Simulation summary

With r²SCAN+rVV10, we obtain for Sr2ScGaSe5 (Cmc21) (at 600 K) a median group speed of heat-carrying modes in the direction of poorest heat conduction of 1.6 km s⁻¹ and a median relaxation time of heat-carrying phonons along the lowest-κ direction of 8.7 ps.

With r²SCAN, we obtain for Ta2S (Pbcm) (at a temperature of 300 K) a κ-weighted median phonon group velocity for transport along the most conductive direction of 1.6 km s⁻¹ and a median lifetime of the phonons responsible for heat conduction along the easiest heat-flow direction of 25 ps.

With r²SCAN+rVV10, we obtain for Hf2Se3S (P-3m1) (at a temperature of 300 K) a median group speed of heat-carrying modes in the direction of poorest heat conduction of 1.2 km s⁻¹ and a median relaxation time of heat-carrying phonons along the lowest-κ direction of 88 ps.

Calculations on Mo2Se3S (P3m1) (at 300 K) with r²SCAN+rVV10 yield a κ-weighted median phonon group velocity for transport along the most conductive direction of 2.7 km s⁻¹ and a median lifetime of the phonons responsible for heat conduction along the easiest heat-flow direction of 32 ps.

Calculations on SrVO3 (P21/m) (at 300 K) with r²SCAN+U yield a κ-weighted median phonon group velocity for transport along the most conductive direction of 2.7 km s⁻¹ and a median lifetime of the phonons responsible for heat conduction along the easiest heat-flow direction of 6.0 ps.

Calculations on PtSnS4 (C2/m) (at a temperature of 300 K) with r²SCAN+rVV10 yield a κ-weighted median phonon group velocity for transport along the most conductive direction of 2.9 km s⁻¹ and a median lifetime of the phonons responsible for heat conduction along the easiest heat-flow direction of 34 ps.

With r²SCAN, we obtain for Sc4SbN3 (P63/mmc) (at 300 K) a κ-weighted median phonon group velocity for transport along the most conductive direction of 2.2 km s⁻¹ and a median lifetime of the phonons responsible for heat conduction along the easiest heat-flow direction of 4.3 ps.

With r²SCAN+rVV10, we obtain for LaSeF (Pnma) (at 300 K) a median group speed of heat-carrying modes in the direction of poorest heat conduction of 1.4 km s⁻¹ and a median relaxation time of heat-carrying phonons along the lowest-κ direction of 15 ps.